Computed values

pristine Cu(111), full inhibitor layer of pivalic acid (bound by tBuCOOH → C5H9O2* + ½ H2), grafting density 3.4 molecules/nm², 1.48 nm² simulation cell by optB88-vdW//r²SCAN+rVV10 (remark: r2SCAN+rVV10 missed its lab check on layers' densities and losses) → mean reaction energy per molecule -0.89 eV, reaction energy of putting back the most weakly held molecule -0.83 eV
gaseous SnFI2, name: fluorodiiodotin by ωB97M-V//ωB97X-D3(BJ) (remark: not checked against measurements) → vertical ionization energy 8.88 eV, adiabatic ionization energy 8.22 eV, adiabatic electron affinity 3.96 eV
NiAl (CsCl structure) Σ3 (112)[1-10] STGB containing Ru substituted for Ni, number of solute atoms per unit GB area = 4.98 nm⁻² by LAK + Landauer transport (remark: the same calculation in r2SCAN missed its lab check on pure metals' clean boundaries; may not be converged) → specific resistance added to the clean boundary's 0.384 fΩ m², specific resistance 0.690 fΩ m², mean electron reflection probability 41.9 %, Landauer conductance per area 0.6074 ×10¹⁵ S/m²
scission of surface-bound Si(CH3)3(OH) into surface-bound Si(CH3)3 and OH on Mo(110) by rev-vdW-DF2 (remark: not checked against measurements) → reaction energy (each species adsorbed separately) -0.76 eV
amorphous HfO2 with 6.7×10¹⁴ OH/cm², reaction O-H* + Hf(NMe2)4 → O-Hf(NMe2)3* + HNMe2 (Hf(NMe2)4 = tetrakis(dimethylamido)hafnium) at a full inhibitor layer of trimethoxy(propyl)silane (bound by Si(nPr)(OMe)3 + H* → SiC5H13O2* + CH4O; 2.5 per nm²), supercell area 1.19 nm², p_gas = 10 Pa by transition-state theory on optB88-vdW//r²SCAN+rVV10 (remark: not checked against measurements; an unconfirmed saddle; one patch of a glass that a learned potential made; with estimated vibrations) → log10 of the net rate per site in s⁻¹, ignoring competing reactions (150 °C) -26.3, log10 of the net rate per site in s⁻¹, ignoring competing reactions (250 °C) -22.3, log10 of the net rate per site in s⁻¹, ignoring competing reactions (350 °C) -19.5
rutile TiO2–SiO2 with (001) superlattice ordering, layers alternately 2 and 1 cation planes thick, unstressed cell, SG P21/c by GGA-PBEsol (remark: not checked against measurements) → calculated band gap 1.48 eV
the aqueous cleavage of the Si-N bond of Si(OH)3-NH2 (a cluster model of silicon nitride) by F⁻, 2 further explicit waters, etchant at 1 mol/L, an alternative to the lowest path found, associative path by ωB97M-V/SMD//B3LYP-D4 (remark: this method missed its lab check; ωB97M-V's Si-N barriers are far below those from measured etch rates) → Gibbs energy barrier at 25 °C (largest rise from the reactants or any minimum reached first) 35.4 kJ/mol
an O vacancy near the interface of SiO2 on 4H-SiC(11-20), 1.7 Å into the amorphous SiO2 from interface 2, at a site bonded to 2 Si by TASK (remark: one site in one model; the carrier is trapped on other atoms nearby; the defect moves or rebonds away from this site; the same calculation in HSE06 missed its lab check) → effective correlation energy U (charge -1) 0.27 eV